DFT results

With derived from a search for surface states (r²SCAN+rVV10), we obtain for tetragonal ordered AlSb0.5As0.5 in P-4m2 (remark: may differ on a face or cut of like energy) a semi-local surface gap normalised to the bulk value, E_g,surf/E_g,bulk of 91 %.

With r2SCAN, we obtain for orthorhombic YPS in Pnma a G of 56 GPa and a Young's modulus (Y) of 137 GPa.

Calculations on interstitial Ni in Zr5C3N2 in R-3m with r2SCAN yield an E_bind (single Ni interstitial) of -4.33 eV, a partial atomic volume of a single added Ni atom of 14.0 Å³ and a difference in total cell magnetic moment (with minus without one interstitial Ni atom) of 0.00 μ_B.

With r²SCAN+rVV10, we obtain for tetragonal In7RhAs8S32 in I-4 a ΔE_f of -0.27 eV per atom.